First-principles data

| Formula | Space group | Theory | net magnetization [Bohr magnetons per atom] |
|---|---|---|---|
| ordered NbMnCo$_2$Sb$_{1.5}$As$_{0.5}$ | C2, monoclinic | r²SCAN | 0.67 |
| AuTi$_2$(PO$_4$)$_3$ | R$\bar{3}$c, rhombohedral | HSE06 | 0.00 |
| HfSnO4 | P21212 | r²SCAN+rVV10 | 0.00 |
| Sr$_{14}$Sn$_3$As$_{12}$ | R3, rhombohedral | r²SCAN+rVV10 | 0.00 |